DFT results

InSb<sub>2</sub>Se, neutral Se-on-In antisite defect (Se<sub>In</sub>) in a sheet, vs. pure elements, 36 atoms/cell | PBEsol | formation enthalpy: 1.52 eV